compound  system  functional  remark  result
HF2⁻ attack on a GeH2(SiH3)-SiH3 cluster representing SiGe with Ge–Si bond rupture in aqueous medium  1 further explicit water, etchant at 1 mol/L, direct path with no adduct  ωB97M-V/SMD//B3LYP-D4  this method missed its lab check; with so few waters the separated reactants lie too high, so the etchant seems too reactive  electronic energy of the reactant complex relative to the separated reactants -18.3 kJ/mol; electronic energy of the transition state relative to the separated reactants (Si-F forms, Ge-F forms, Ge-Si breaks and H transfer) 120.1 kJ/mol; electronic energy of the product complex relative to the separated reactants -26.2 kJ/mol
aqueous cleavage of the Si-O bond of Si(OSiH3)2(O⁻)-OSiH3 (a cluster model of SiO2 in an alkali) by OH⁻  3 further explicit waters, etchant at 1 mol/L, associative path  ωB97M-V/SMD//B3LYP-D4  this method missed its lab check; continuum solvation is poor at so high a charge  electronic energy of the reactant complex relative to the separated reactants -47.5 kJ/mol; electronic energy of the first transition state relative to the separated reactants (Si-O forms and H transfer) 4.0 kJ/mol; electronic energy of the intermediate relative to the separated reactants (adduct) -47.6 kJ/mol; electronic energy of the second transition state relative to the separated reactants (Si-O breaks) -32.4 kJ/mol; electronic energy of the product complex relative to the separated reactants -83.3 kJ/mol
aqueous cleavage of the Si-O bond of Si(C(CH3)3)(CH3)2-OSiH3 (a cluster model of a silylated oxide or low-k film) by water (helped by H3PO4)  3 further explicit waters, etchant at 1 mol/L, direct path with no adduct  ωB97M-V/SMD//B3LYP-D4  this method missed its lab check  electronic energy of the reactant complex relative to the separated reactants -40.9 kJ/mol; electronic energy of the transition state relative to the separated reactants (Si-O forms, Si-O breaks and 2 H transfers) 52.4 kJ/mol; electronic energy of the product complex relative to the separated reactants -23.0 kJ/mol
Si–Ge bond oxidation in SiH2(GeH3)-GeH3 (SiGe cluster model) by aqueous H2O2  1 further explicit water, etchant at 1 mol/L, one-step oxidation  ωB97M-V/SMD//B3LYP-D4  this method missed its lab check  electronic energy of the reactant complex relative to the separated reactants -18.9 kJ/mol; electronic energy of the transition state relative to the separated reactants (Si-O forms, Ge-O forms, Si-Ge breaks and O-O breaks) 92.4 kJ/mol; electronic energy of the product complex relative to the separated reactants -447.2 kJ/mol
aqueous oxidation of the Si-Sb bond of Si(OH)3-SbH2 (a cluster model of antimony-doped silicon) by HO2⁻  3 further explicit waters, etchant at 1 mol/L, multistep oxidation  ωB97M-V/SMD//B3LYP-D4  this method missed its lab check  electronic energy of the reactant complex relative to the separated reactants -80.1 kJ/mol; electronic energy of the first transition state relative to the separated reactants (Si-O forms) -51.8 kJ/mol; electronic energy of the intermediate relative to the separated reactants (adduct) -75.4 kJ/mol; electronic energy of the second transition state relative to the separated reactants (Sb-O forms, Si-Sb breaks, O-O breaks and H transfer) -65.0 kJ/mol; electronic energy of the product complex relative to the separated reactants -500.1 kJ/mol
hydrolytic cleavage of the zinc–sulfur bond of the ZnS model compound Zn(OH)(H2O)2-SH by H2O in an aqueous medium  3 further explicit waters, in pure water, hydrolysis  ωB97M-V/SMD//B3LYP-D4  this method missed its lab check; includes the metal's uptake of water; the metal may hold too few waters  electronic energy of the reactant complex relative to the separated reactants -71.5 kJ/mol; electronic energy of the transition state relative to the separated reactants (Zn-O forms and Zn-S breaks) -6.9 kJ/mol; electronic energy of the product complex relative to the separated reactants -5.3 kJ/mol
aqueous reaction Si(NH2)3-NH2 + OH⁻ (Si–N scission, SiN_x cluster model)  1 further explicit water, etchant at 1 mol/L, associative path  ωB97M-V/SMD//B3LYP-D4  this method missed its lab check; a structure keeps a stray imaginary mode; with so few waters the separated reactants lie too high, so the etchant seems too reactive  electronic energy of the reactant complex relative to the separated reactants -22.7 kJ/mol
Si-N bond breaking by H3PO4(aq) in SiCN modeled as a SiF3-N(CH3)SiH3 cluster  3 further explicit waters, etchant at 1 mol/L, associative path  ωB97M-V/SMD//B3LYP-D4  this method missed its lab check  electronic energy of the reactant complex relative to the separated reactants -27.8 kJ/mol; electronic energy of the first transition state relative to the separated reactants (Si-O forms) -29.8 kJ/mol; electronic energy of the first intermediate relative to the separated reactants (adduct) -48.0 kJ/mol; electronic energy of the second transition state relative to the separated reactants (H transfer) -37.8 kJ/mol; electronic energy of the second intermediate relative to the separated reactants (adduct) -87.8 kJ/mol; electronic energy of the third transition state relative to the separated reactants (Si-O forms) -66.0 kJ/mol
the aqueous cleavage of the Sn-O bond of SnF3-OSn(OH)3 (a cluster model of SnO2) by F⁻  3 further explicit waters, etchant at 1 mol/L, a path on which the metal first binds the new group  ωB97M-V/SMD//B3LYP-D4  this method missed its lab check; includes the metal's uptake of water; the metal may hold too few waters; forms with a further bridge, which can be much lower, were left out  electronic energy of the reactant complex relative to the separated reactants -249.9 kJ/mol; electronic energy of the first transition state relative to the separated reactants (Sn-F forms and H transfer) -204.7 kJ/mol; electronic energy of the intermediate relative to the separated reactants (with the bond whole and a new group other than water on the metal) -299.4 kJ/mol; electronic energy of the product complex relative to the separated reactants -262.4 kJ/mol